Within DD-PBE0 on HSE06 geometries, a Nb dopant on a Hf site next to an Y dopant on a Hf site in monoclinic HfO2 (charge -1, spin 1/2, about C1 symmetry, nucleus: Hf with 7 O at 2.01 to 2.28 Å, 3.4 Å from the atom with the most spin) (remark: hardly checked against measurements for such a metal; the isotropic part lacks core polarization) is found to have an isotropic hyperfine coupling constant of ¹⁷⁷Hf of 5.82 MHz and a ¹⁷⁷Hf anisotropic hyperfine parameter b (A∥ = a + 2b) of 0.51 MHz.
Within HSE06 ΔSCF on r2SCAN+rVV10 geometries, a C atom (in C9H23HfN2O; bonded to 3 H and N; 3.0 Å above the adsorbate-free surface's top heavy atom) of the adsorbed product of the step O-Hf(NEtMe)3* + iPrOH → O-Hf(NEtMe)2(OiPr)* + HNEtMe (earlier: Hf(NEtMe)4 binds at O-H and loses NEtMe as HNEtMe) on α-cristobalite SiO2(101) with 4.9 Q³ silanols/nm² (θ = 0.61 nm⁻²) (remark: not checked against measurements; the product may have lower forms) is found to have a C 1s core-level shift (CLS) vs. C bonded to 3 H and N in gas-phase TEMAH, averaged over 4 such atoms of 0.22 eV.